r2SCAN predicts that Ag7Au3Zn [P3m1] has an electric field gradient Vzz at Au of -12.3 ×10²¹ V/m², an asymmetry parameter η of the Au EFG tensor of 0.83, a magnitude of CQ(Au) of 162 MHz and an Au NQR frequency ν_NQR (highest line) of 90.1 MHz.
r2SCAN gives the Mössbauer hyperfine parameters of 193Ir in TiRhIrPt [No. 47] an iridium quadrupole splitting Δ of -1.15 mm/s, an electric field gradient Vzz at Ir of -7.48 ×10²¹ V/m² and an asymmetry parameter η of the Ir EFG tensor of 0.01.
r2SCAN gives the Mössbauer hyperfine parameters of 197Au in Ti3Au4In [No. 123] a gold quadrupole splitting Δ of 0.69 mm/s, an electric field gradient Vzz at Au of 6.18 ×10²¹ V/m² and an asymmetry parameter η of the Au EFG tensor of 0.59.
r2SCAN gives CrAs2F [No. 2] an avg. Bader vol. (Cr) of 11.5 Å3, an avg. Bader vol. (As) of 24.7 Å3 and an avg. Bader vol. (F) of 12.6 Å3.
r²SCAN+rVV10 shifted to the HSE06 gap predicts that TlAg2SrCl8 [No. 10] has an optical absorption coefficient for vertical transitions at a wavelength of 589 nm of 12 per μm.
r2SCAN gives Ca2IrCu3Sn4 [No. 115] a magnitude of CQ(Ir) of 124 MHz and an Ir NQR frequency ν_NQR (highest line) of 62.2 MHz.
r2SCAN gives Mg2SbN [R-3m] a T_vis of a 10 nm film of 41 %.
r²SCAN+U+rVV10 shifted to the HSE06 gap predicts that Mn(CO3)(O2) [No. 1] has a n(0) of 1.82, a high-frequency dielectric constant ε∞ of 3.35, a real part of the complex refractive index at 589 nm of 2.08, an optical birefringence (λ → ∞) of 0.479, a birefringence Δn at 589 nm of 0.828 and an E_onset (direct absorption, α = 1/μm) of 2.33 eV.
DD-RSH-CAM gives an arsenic monovacancy in ordered Mg0.5Cd0.5GeAs2 [No. 82] a trap level Et − Ev (+/0) of 0.46 eV, a trap depth Ec − Et (+/0) of 0.79 eV, a trap level Et − Ev (0/−) of 0.49 eV and a trap depth Ec − Et (0/−) of 0.75 eV.
r²SCAN + SOC predicts that VRhPt4 [No. 36] has an anisotropy constant K of 0.061 MJ/m³ and a magnetic anisotropy ΔE of 0.033 meV per magnetic atom.
HSEsol gives 3R-CuFeO2 a theoretical band gap Eg of 1.8 eV. In the lab, it shows a band gap of 1.5 eV (delafossite).
r²SCAN + SOC gives FePd6Au5 [No. 65] a magnetic anisotropy ΔE of 0.12 meV per magnetic atom.
r²SCAN with HSE06 band edges predicts that Bi on W's site in Bi2W2O9 [Pbcn] (in the growth that favours it most) has a formation energy with the Fermi level at midgap of 3.13 eV.
GW (G0W0 from r²SCAN) predicts that CuAsP [No. 14] has a theoretical smallest valence-to-conduction band separation at the same k-point of 1.33 eV, a theoretical electronic band gap Eg with SOC included of 1.17 eV and a theoretical direct band gap with SOC of 1.33 eV.
r²SCAN+U predicts that KEu2Si4O10F [No. 14] has a Curie temperature TC of 2.7 K, a magnetic transition temperature from mean-field theory (MFT) of 7.2 K, a paramagnetic Curie–Weiss temperature of 7.2 K and a spin-wave bandwidth of 0.98 meV.
r²SCAN + SOC predicts that MnCoAl2 [No. 139] has an orbital moment per Mn atom (M ∥ c) of 0.024 μ_B and an orbital magnetic moment of manganese with spins along the a axis of 0.018 μ_B.